Calculated properties

Y2ZrRh3 (P-3m1), (10-10) surface, 16.3 Å film by r2SCAN+SOC (remark: doubtful: it includes the strain energy of another functional's geometry) => surface energy γ 1.37 J/m²
Na2H4AlO4Cl (P4/nmm), neutral Cl interstitial, 48-atom cell, from the pure elements by PET-OMat-S (machine-learned potential) => ΔE$_f$ 1.63 eV
TaRhCoZn (F-43m), (110) surface, 6.4 Å film by DFT-r2SCAN (remark: doubtful: it includes the strain energy of another functional's geometry) => surface energy γ 2.34 J/m²
HgSe (Pmn21), (100) surface, 3.9 Å film by DFT-HSE06 => calculated E$_g$^dir 1.743 eV [measured: bulk HgSe (F-43m): band gap = 0.0 eV (zero-gap material)]
tetragonal CaNb$_2$Ir$_2$ (I4/mmm, #139), neutral niobium vacancy defect (VNb), 25-atom cell, from the pure elements by DFT-r2SCAN => ΔE$_f$ 2.50 eV
orthorhombic HgZnSSe (P222$_1$, #17), antimony at the mercury position (SbHg), 1 in 8 by TM => calculated widest DOS gap near the Fermi level E$_F$ 0.815 eV, calculated HOMO-LUMO energy gap ΔE$_{HL}$ 0.000 eV
tetragonal MgNi$_2$Ga (P4/mmm, #123) by DFT-PBEsol => N(E) within ~0.2 eV of E$_F$ 0.555 states/eV per atom, Fermi-surface average of v$_F$ 4.902 10⁵ m/s, Voigt–Reuss–Hill shear modulus 44.75 GPa, modulus of elasticity (Hill average) 119.5 GPa, C11 146.2 GPa, C12 116.2 GPa
Mo$_2$SSe$_2$Te, neutral molybdenum vacancy defect (VMo) (next to 2 S, 2 Se and 2 Te) in a sheet, 36-atom cell, from the pure elements by r2SCAN+SOC (remark: doubtful: it includes the strain energy of another functional's geometry) => ΔE$_f$ 5.37 eV
rhombohedral Rb$_4$CdP$_2$ (R$\bar{3}$m, #166), barium at the rubidium position (BaRb) (9-fold site), 1 in 16 by DFT-PBEsol => calculated widest DOS gap near the Fermi level E$_F$ 0.521 eV, calculated HOMO-LUMO energy gap ΔE$_{HL}$ 0.000 eV
trigonal Li$_2$Nb$_2$Se$_3$S (P3m1, #156), (11$\bar{2}$0) slab, 5.2 Å film by DFT-HSE06 => calculated band gap E$_g$ 0.67 eV
trigonal Na$_2$Ta$_2$SeS$_3$ (P3m1, #156) by HLE17 => electron band mass 0.64 m0
trigonal In$_2$Se (P$\bar{3}$m1, #164), (10$\bar{1}$0) slab, 10.5 Å film by DFT (LDA) => electron work function 3.74 eV
Sc5GaN6 (Pmmm), O substituting for N (site 2 of 4), 1 in 24 by MACE-MPA-0 (machine-learned potential) => ΔE$_{sub}$ -3.56 eV
Hf2Si2TeS (P4mm) by PET-OMat-S (machine-learned potential) => cell volume per atom 19.5 A^3/atom
SrAs2O6 (P63/mcm), (10-11) surface, 5.9 Å film by HSE03 => CBM depth below vacuum 3.31 eV
orthorhombic CaAuGa (Imm2, #44), (100) slab, 6.7 Å film by DFT-PBEsol => electron work function 3.84 eV
monoclinic CoPS (P2$_1$/c, #14), (010) slab, 10.7 Å film by DFT-HSE06 => calculated band gap E$_g$ 1.02 eV [measured: bulk CoPS (pyrite-type derivative, tetragonal): band gap = 0.4 eV (298 K)]
tetragonal MgNiSi (P4/nmm, #129), (100) slab, 3.8 Å film by DFT (LDA) => N(E) within ~0.2 eV of E$_F$ 0.636 states/eV per atom
triclinic HfZr$_2$NbTe$_8$ (P$\bar{1}$, #2), neutral tellurium vacancy defect (VTe) (site 2 of 4), 24-atom cell, from the pure elements by rVV10 => ΔE$_f$ 2.60 eV
cubic MgScNi$_4$ (F$\bar{4}$3m, #216), neutral scandium antisite on the magnesium site (ScMg), 24-atom cell by DFT-PBEsol => N(E) within ~0.4 eV of E$_F$ 0.817 states/eV per atom
tetragonal Ta$_4$WRu$_3$ (I4/mmm, #139), neutral tantalum vacancy defect (VTa), 32-atom cell, from the pure elements by r2SCAN+D3(BJ)+SOC (remark: doubtful: it includes the strain energy of another functional's geometry) => ΔE$_f$ 2.27 eV
monoclinic Y$_5$SiSe$_5$ (C2/m, #12) by HISS => N(E) within ~0.4 eV of E$_F$ 0.184 states/eV per atom
monoclinic SrZnSn$_2$ (P2$_1$/m, #11), (010) slab, 9.0 Å film by WC (remark: doubtful: the reference from which the result counts may be unsound) => surface energy γ 0.70 J/m²
Co6PdNi (P3m1) by r2SCAN+rVV10 (remark: doubtful: it includes the strain energy of another functional's geometry) => E$_{form}$ 0.05 eV per atom
rhombohedral Co$_2$AuSn$_4$ (R$\bar{3}$m, #166), nickel at the cobalt position (NiCo), 1 in 8 by DFT-r2SCAN => N(E) within ~0.4 eV of E$_F$ 0.507 states/eV per atom
monoclinic PdZn$_3$ (C2/m, #12) by DFT-PBEsol => N(E) within ~0.4 eV of E$_F$ 0.285 states/eV per atom
Au by TM => N(E) within ~0.2 eV of E$_F$ 0.279 states/eV per atom, Fermi-surface average of v$_F$ 13.59 10⁵ m/s
Hf3Sn2S2Se8 (P-3m1), neutral S vacancy, 45-atom cell by CAM-B3LYP => calculated widest DOS gap near the Fermi level E$_F$ 3.437 eV, calculated HOMO-LUMO energy gap ΔE$_{HL}$ 3.437 eV
monoclinic HfTiMo$_2$N$_4$ (C2/m, #12), (010) slab, 7.2 Å film by DFT-r2SCAN => average nearest-neighbour interatomic distance 2.075 angstrom, slab thickness between the outermost nuclei 6.290 angstrom, shortest interatomic distance 2.014 angstrom
TaTe5 (Cmcm) by rVV10 => bulk modulus 28 GPa
orthorhombic Ge$_7$C (Pmm2, #25) by r2SCAN+rVV10 => N(E) within ~0.4 eV of E$_F$ 0.061 states/eV per atom
tetragonal NbFe$_4$Pt$_5$ (P4/mmm, #123) by DFT-PBEsol => frequency of the lowest Γ-point optical mode (negative values denote imaginary frequencies) 47.08 1/cm